Computed values

Q: What does GGA-PBE give for Pb$_{3}$IF$_{5}$ [P4/n]?
A: The cell volume per atom is 20.9 Å³/atom.

Task: estimate the r²SCAN result for HfFeCo$_{4}$Sn$_{2}$ [R-3m].
Answer: cell volume per atom 14.2 Å³/atom